Simulation summary

HfSr$_2$GeO$_6$ (space group P4/mbm) by DD-r2SCANH with spin-orbit coupling -> theoretical band gap 5.22 eV
Co$_7$O$_8$ (space group I$\bar{4}$m2) by r2SCAN+U -> largest atomic moment 2.72 μB, magnetisation 0.44 T, lead of parallel spins over the best other order -110 meV per magnetic atom
GaCo$_2$Sr$_2$C (space group Immm) by r²SCAN -> energy of formation -0.13 eV per atom
Cu$_3$Li$_5$S$_4$ (space group Pm) by PBEsol, Reuss's bound at 300 K -> Reuss bulk modulus at 300 K by PBEsol 60.8 GPa